Within HSE06 (relaxed in HSE06), interstitial hydrogen in low-density amorphous InGaZnO4 (5.24 g/cm³) (168-atom sample no. 2, Fermi level at the conduction band minimum, against ½H2) (remark: a learned potential made the glass; the activation energy is too high, to judge by measurements) is found to have a formation plus migration energy for long-range diffusion, from the lowest-energy site, charge state +1 of 0.38 eV.